Calculated properties

[r2SCAN meta-GGA] defect chalcopyrite Ga2ZnS4: computed Eg^dir = 2.93 eV
[r2SCAN+U+rVV10] TiBrCl (Pmn21, No. 31): computed Eg^dir = 2.18 eV
[r2SCAN+rVV10] NpOAt (P4/nmm): computed Eg^dir = 1.42 eV, computed band gap in the presence of spin-orbit coupling = 1.22 eV
[r2SCAN+rVV10] BiF3 (Imm2, No. 44): computed Eg^dir = 6.14 eV, computed band gap in the presence of spin-orbit coupling = 4.61 eV